DFT results

tetragonal BaAg6Ge2 (P4/mmm); r²SCAN+rVV10; calculated density: 8.50 g/cm³; energy above the convex hull of competing phases: 42 meV atom⁻¹; atomization energy per atom: 3.44 eV/atom; N(EF): 0.30 per eV per atom
cubic Ca3ZnO (Pm-3m); r²SCAN; calculated density: 3.02 g/cm³; energy above the convex hull of competing phases: 55 meV atom⁻¹; atomization energy per atom: 3.45 eV/atom; N(EF): 0.52 per eV per atom
tetragonal In4Sb3Se (I-42m); r²SCAN+rVV10; calculated density: 5.44 g/cm³; energy above the convex hull of competing phases: 103 meV atom⁻¹; atomization energy per atom: 2.92 eV/atom; N(EF): 0.26 per eV per atom
orthorhombic YF3; r²SCAN; calculated density: 5.06 g/cm³; energy above the convex hull of competing phases: -1051 meV atom⁻¹; atomization energy per atom: 6.18 eV/atom [experiment: density 5.069 g/cm³ (orthorhombic YF3 type, X-ray density, X-ray diffraction), cohesive energy 6.14 eV per atom (heats of formation)]
monoclinic AgInSeS (Cc); r²SCAN+rVV10; calculated density: 5.37 g/cm³; energy above the convex hull of competing phases: 4 meV atom⁻¹; atomization energy per atom: 3.41 eV/atom
orthorhombic AlSiP3 (Pnma); r²SCAN; calculated density: 2.76 g/cm³; energy above the convex hull of competing phases: 12 meV atom⁻¹; atomization energy per atom: 4.06 eV/atom
hexagonal ZnTe (P63mc); r²SCAN+rVV10; calculated density: 5.70 g/cm³; energy above the convex hull of competing phases: 6 meV atom⁻¹; atomization energy per atom: 2.62 eV/atom [experiment: ZnTe (F-43m): cohesive energy 2.28 eV per atom (heats of formation); ZnTe (zincblende, F-43m): density 5.6 g/cm³ (300 K)]
hexagonal TaTe2 (P63mc); vdW-DF3-opt2; calculated density: 9.16 g/cm³; energy above the convex hull of competing phases: 40 meV atom⁻¹; N(EF): 0.94 per eV per atom [experiment: TaTe2 (monoclinic, C2/m): density 9.4 g/cm³ (298 K)]
orthorhombic LiMnFeO4 (Imma); r²SCAN; calculated density: 4.31 g/cm³; energy above the convex hull of competing phases: 36 meV atom⁻¹; atomization energy per atom: 4.95 eV/atom
GeSiSe3 (P21/c); r²SCAN+D4; calculated density: 4.35 g/cm³; energy above the convex hull of competing phases: 40 meV atom⁻¹
CaMg2(AsO4)2 (R-3); r²SCAN; calculated density: 4.06 g/cm³; atomization energy per atom: 4.87 eV/atom
rhombohedral MgHfN2 (R-3m); r²SCAN+rVV10; calculated density: 8.60 g/cm³; energy above the convex hull of competing phases: 13 meV atom⁻¹; atomization energy per atom: 6.25 eV/atom